Computed values

Formula & Space group & System & Theory & Remark & CBM effective mass [m_e] \\
\hline
monoclinic Cu2 Hf1 S2 Se1 & C2/m & - & DFT (PBEsol) & - & 0.77 \\
monoclinic Au1 Na1 Pb1 Se2 & P2/c & - & BEEF-vdW & - & 0.35 \\
triclinic Ca1 Mg1 P2 Se5 Te1 & P1 & - & rev-vdW-DF2 & doubtful & 0.72 \\
trigonal Ga2 S1 Te1 & P$\bar{3}$m1 & 2D form, 2 layers & DFT-LDA & - & 0.15 \\